Simulation summary

Within r2SCAN, ScFe3Ge2 (P6_3/mmc, No. 194) is found to have a mean Bader effective charge QB of Sc of 1.56 e, a mean Bader effective charge QB of Fe of 0.05 e and a mean Bader effective charge QB of Ge of -0.85 e.
Pa2UO7 (R-3m, No. 166) was studied in r2SCAN, where its formation energy per atom equals -3.79 eV atom⁻¹.
γ′-Pt3Al was studied in r2SCAN, where its interband ε2 at 0.5 eV equals 10, its interband ε2 at 0.75 eV equals 17, its interband ε2 at 1 eV equals 21, its interband ε2 at 1.25 eV equals 26, its interband ε2 at 1.5 eV equals 23 and its interband ε2 at 2 eV equals 39.
Fe2OsBr8 (C2/m) was studied in r²SCAN+U+rVV10, where its average Bader volume per Fe atom equals 14.2 Å3, its average Bader volume per Os atom equals 15.5 Å3 and its average Bader volume per Br atom equals 34.5 Å3.
Rb2Ce2MnSe6 (C2/m) was studied in r²SCAN+rVV10, where its energy above the ground-state hull equals 86 meV/atom, its cohesion energy equals 4.31 eV atom⁻¹ and its density equals 4.62 g/cm^3.
Within r2SCAN, ScMn2Co9 (R-3m) is found to have a plasma frequency of 4.31 eV, a vF,rms of 3.27 ×10⁵ m/s, a ρ0λ product of 12.1 ×10⁻¹⁶ Ω m², a lowest plasma frequency ωp of 4.17 eV, a maximum plasma frequency of 4.37 eV and a ρλ product along the best axis of 11.4 ×10⁻¹⁶ Ω m².
Within r²SCAN+rVV10, Ba2Y3Se6 (C2/m, No. 12) (remark: metallic, and in good metals electrons carry most of the heat) is found to have a K/μ of 1.71, a speed of longitudinal sound waves of 4.19 km s⁻¹, a vt of 2.40 km s⁻¹, a Debye velocity of 2.67 km s⁻¹, a Debye temperature of 254 K and a minimal lattice thermal conductivity (k_min) of 0.51 W/m-K.
Within r2SCAN, Na2PbF6 (P-31m) is found to have a volume of 14.2 Å3/atom.
K2Dy4Cu4Se9 (C2/m) was studied in r2SCAN, where its K/μ equals 1.68, its speed of longitudinal sound waves equals 3.83 km s⁻¹, its vt equals 2.21 km s⁻¹, its Debye velocity equals 2.45 km s⁻¹, its Debye temperature equals 254 K and its minimal lattice thermal conductivity (k_min) equals 0.55 W/m-K.
Within r²SCAN+rVV10, K2PtBr4 (P4/mmm) is found to have a hole effective mass in the ab plane of 8.3 m0 and a hole effective mass along c of 1.9 m0.
The 193Ir Mössbauer spectrum of Ag3IrO4 (P4122) was studied in r2SCAN, where its iridium isomer shift referenced to metallic iridium equals -0.27 mm/s.
CaPtAu2 (P4/mmm, No. 123) was studied in r2SCAN, where its Fermi-level density of states g(EF) in the presence of SOC equals 0.16 per eV per atom.
Within HSE06, Ba3Mn2IrO9 (R-3m, No. 166) is found to have a largest magnitude of the magnetisation integrated over one Mn-centred atomic sphere of 2.67 Bohr magnetons, a largest magnitude of the magnetisation integrated over one Ir-centred atomic sphere of 0.49 Bohr magnetons and a largest magnitude of the magnetisation integrated over one O-centred atomic sphere of 0.10 Bohr magnetons.
La6Ru2Zn (C2/m, No. 12) was studied in r2SCAN, where its volume equals 29.4 Å3/atom.
Within r²SCAN+rVV10, Fr2RbBr3 (P-3m1, No. 164) is found to have an average Bader volume per Fr atom of 46.0 Å3, an average Bader volume per Rb atom of 30.3 Å3 and an average Bader volume per Br atom of 48.6 Å3.
Within r2SCAN, Dy5Ge3B (P6_3/mcm, No. 193) is found to have an unscreened Drude plasma energy of 2.24 eV, a lowest bare plasma energy over all polarisations of 1.69 eV, a lowest plasmon frequency of 15.07 eV, a solar absorptivity of the opaque material of 50 %, a fraction of daylight transmitted by a 10-nm-thick film of 31 % and a hyperbolic bandwidth of 0.00 eV.